low-density amorphous InGaZnO4 (5.24 g/cm³), O atom (bonded to 1 In and 2 Ga; 3.12 Å from the defect) at an O vacancy (charge +2; the missing O was bonded to 2 In and 1 Ga; nearest metals In at 2.4 Å, Ga at 2.5 Å, In at 2.6 Å, Ga at 3.2 Å and In at 3.4 Å) by LAK on r²SCAN geometries (remark: such values missed their lab check; a learned potential made the glass) → ¹⁷O quadrupolar coupling constant C_Q 5.13 MHz
amorphous In-Ga-Zn oxide (In:Ga:Zn = 4:2:3), O atom (bonded to 3 In and 1 Zn; 2.62 Å from the defect) at interstitial H (charge -1; as H on metal; nearest metals In at 1.8 Å, In at 2.1 Å, Zn at 2.5 Å, Ga at 2.5 Å and Zn at 3.2 Å) by HSE06 on r²SCAN geometries (remark: such values missed their lab check; a learned potential made the glass; usually not the lowest form at this charge) → ¹⁷O quadrupolar coupling constant C_Q 4.01 MHz
amorphous ternary oxide containing indium and gallium in a mole ratio of 1 to 2, O atom (bonded to 2 In and 1 Ga at 1.89 to 2.10 Å), quenched structure 2, no defects by r²SCAN with semicore states (remark: such values missed their lab check; a learned potential made the glass) → ¹⁷O quadrupolar coupling constant C_Q 5.04 MHz
amorphous In-Zn oxide (In:Zn = 1:2), O atom (bonded to 2 In and 2 Zn; 3.15 Å from the defect) at an O vacancy (charge 0; the missing O was bonded to 1 In and 3 Zn; nearest metals In at 1.3 Å, Zn at 1.7 Å, Zn at 2.4 Å, Zn at 2.6 Å and Zn at 3.5 Å) by HSE06 on r²SCAN geometries (remark: such values missed their lab check; a learned potential made the glass) → ¹⁷O quadrupolar coupling constant C_Q 1.93 MHz
amorphous In-Ga-Zn oxide (In:Ga:Zn = 2:2:1), O atom (bonded to 2 Ga and 1 Zn; 3.81 Å from the defect) at interstitial H (charge +1; as a hydroxyl; nearest metals Ga at 2.4 Å, In at 2.5 Å, Zn at 2.8 Å, Ga at 2.9 Å and In at 3.4 Å) by HSE06 on r²SCAN geometries (remark: such values missed their lab check; a learned potential made the glass) → ¹⁷O quadrupolar coupling constant C_Q 5.22 MHz
In2O3 in the amorphous phase, O atom (bonded to 3 In; 3.13 Å from the defect) at interstitial H (charge -1; as a hydroxyl; nearest metals In at 2.6 Å, In at 2.7 Å, In at 2.8 Å, In at 2.9 Å and In at 3.0 Å) by DFT-r2SCAN (remark: such values missed their lab check; a learned potential made the glass; metals trap two of the electrons, and in HSE06 such forms are almost never as stable as charge +1; includes a lasting rearrangement of the glass) → ¹⁷O quadrupolar coupling constant C_Q 3.97 MHz, asymmetry parameter η of the electric field gradient tensor 0.28